Calculated properties

r²SCAN predicts that YTiBr6 [R3] has a net magnetic moment μ of 0.12 μ_B/atom.
HSE gives Mg6NbV2Pb3 [C2/m] (lattice fixed to that of Mg6Ti2NbPb3) a net magnetic moment μ of 0.31 μ_B/atom.
HSE predicts that VZrTaO6 [P42nm] (lattice fixed to that of VRuTaO6) has a net magnetic moment μ of 0.22 μ_B/atom.
EV93 gives ScSbNi2O6 [R3] (-1.5% biaxial strain in the (11-20) plane, other dimensions held) (remark: not the ground state) a net magnetic moment μ of 0.40 μ_B/atom.
optB86b-vdW predicts that Fe5Ir [C2/m] has a net magnetic moment μ of 2.21 μ_B/atom.
HSE gives TmBi2O4Br [P4/mmm] a net magnetic moment μ of 0.25 μ_B/atom.
rVV10 predicts that alpha-O [C2/m] has a net magnetic moment μ of 1.00 μ_B/atom.
SCAN+rVV10 predicts that ZrMn2O6 [P-31m] (remark: not the ground state) has a net magnetic moment μ of 0.67 μ_B/atom.